Formula & Method & Remark & Rh-Br internuclear distance to the outgoing ligand in the undissociated reactant [Å] & Σ(Wiberg-Mayer bond orders) to the leaving ligand & Relaxed force constant of the breaking bond [N/m] & net Bader charge on the leaving group in the reactant [e] & Vertical electronic dissociation energy (unrelaxed fragments) [kJ/mol] \\
\hline
the gas-phase reaction RhBr → Rh + Br & PBE0-D3(BJ) & spin-orbit coupling is treated only roughly & 2.385 & 0.81 & 177 & -0.49 & 345 \\